Calculated properties

MoRu4Al3 (I4/mmm), (100) surface, 6.4 Å film / DFT-HSE06 / DOS within ~0.2 eV of E<sub>F</sub> 0.458 states/eV per atom
Si<sub>6</sub>CGe<sub>5</sub> (C222, orthorhombic), neutral vacancy on the Si sublattice (VSi) (next to 1 C), 24-atom host supercell / DFT-r2SCAN / calculated energy of the lowest unoccupied state relative to the highest occupied state 0.000 eV